First-principles data

We ran LDA on NiHgGe4 [P4/mmm] (at 6 GPa) and found that its density of states within about 0.2 eV of the Fermi energy is 0.522 states/eV per atom.

When δ-ZrH2 [Fm-3m] is calculated with LDA, the density of states within about 0.2 eV of the Fermi energy is 0.454 states/eV per atom and the mean Fermi velocity ⟨v$_{F}$⟩ is 2.629 10⁵ m/s.

When a sheet of TiSSe is calculated with PW91 (remark: doubtful), the density of states within about 0.2 eV of the Fermi energy is 0.173 states/eV per atom.

When MnNbAs$_{2}$ [P$\bar{3}$m1] (ε$_{biax}$ = +2% in the (0001) plane) is calculated with PBE (remark: doubtful: it relaxed to a cell whose proportions differ from the given one's by over 8%), the density of states within about 0.2 eV of the Fermi energy is 0.505 states/eV per atom, the mean Fermi velocity ⟨v$_{F}$⟩ is 3.494 10⁵ m/s, the spin polarization P close to the Fermi level is -32.06 %, the maximum site-projected spin moment is 3.672 μB, the elastic strain energy is 5.184 meV/atom and the mean in-plane normal stress in the tension-positive convention is 2.557 GPa.